{"formula": "CoIrGeSi", "sg": "Pmm2", "xc": "WC", "net magnetic moment μ [Bohr magnetons per atom]": 0.2}
{"formula": "NaBiRu2O6", "sg": "P4mm", "xc": "GGA-PBE", "formation enthalpy [eV per atom]": -1.1}